DFT results

| Formula | Space group | System | Method | Remark | Result |
|---|---|---|---|---|---|
| CuAgCa2P2 | No. 187 | - | DFT (PBEsol) | - | volume 19.1 Å^3/atom |
| Al3Ga2InAs4Sb2 | No. 8 | -1.5% uniaxial strain parallel to [100] | r2SCAN meta-GGA | - | distance from antimony to the furthest atom in its first coordination sphere 2.762 Å; mean transverse strain ε_trans 0.391 % |
| ordered CuIn0.5Ga0.5S2 | No. 82 | - | r2SCAN meta-GGA | - | calculated minimum vertical band gap 0.794 eV |
| SeAs2O6F2 | No. 147 | - | SevenNet-l3i5+D3(BJ) (machine-learned potential) | - | formation enthalpy -1.08 eV/atom |
| SnGe3S4 | Pm | - | DFT-LDA | doubtful: it includes the strain energy of another functional's geometry | formation enthalpy -0.40 eV/atom |
| In2Bi2S5O | No. 1 | -2.25% biaxial strain parallel to (010) | r2SCAN meta-GGA | - | volume 23.0 Å^3/atom |
| InTlSr2Cl2Br4 | No. 6 | - | rSCAN | - | hole eff. mass (directional harmonic avg.) 2.329 m₀ |
| GaCsH2 | No. 63 | - | TM | - | formation enthalpy -0.26 eV/atom |
| Ta3VC4 | Pm-3m | - | HSE06 hybrid DFT | - | density of states within about 0.4 eV of the Fermi energy 0.354 states/eV per atom; maximum phonon frequency at Γ (simulation cell) 672.7 1/cm; ΔE_mix vs. Fm-3m TaC and Fm-3m VC 47.16 meV atom⁻¹ |
| Hg2Cd4STe5 | No. 156 | +2% biaxial strain parallel to (0001) | TM | - | strain-induced change in total energy 4.648 meV atom⁻¹; average in-plane stress (σ_xx + σ_yy)/2 (tensile > 0) 1.212 GPa |
| InCu4Mn | No. 216 | +2% uniaxial strain parallel to [110] | SCAN+rVV10 | - | calculated energy gap 0.00 eV |
| B3 MgTe | - | +2.4% [001] uniaxial strain, lateral dimensions fixed | r2SCAN meta-GGA | - | strain-induced change in total energy 3.137 meV atom⁻¹; uniaxial normal stress (compression negative) 1.195 GPa |
| NaLi3B2F10 | C2/m | - | GW (G0W0 from r2SCAN) | - | calculated energy gap 12.21 eV |
| MoW2Nb3 | No. 10 | - | HSE06 hybrid DFT | without LO-TO splitting | ω_max(Γ) 246 1/cm |
| In3NiCu | No. 156 | - | HSE06 hybrid DFT | doubtful: it includes the strain energy of another functional's geometry | formation enthalpy -0.16 eV/atom |
| PtRbO6Br | No. 149 | - | HSE06 hybrid DFT | - | calculated energy gap 2.90 eV |